Crystal & Symmetry & Functional & Calculated band gap [eV] & measured \\
\hline
zinc-blende YN & - & HSE06 hybrid DFT & 3.1 & YN (Fm-3m): band gap 1.5 eV \\
Al2SbP & I-42d & G0W0 with spin-orbit coupling & 2.0 & - \\